Q: What does r2SCAN give for the (11-20) Hf2Pt3Zn surface (P-3m1, trigonal)?
A: The surface energy is 1.56 J/m2.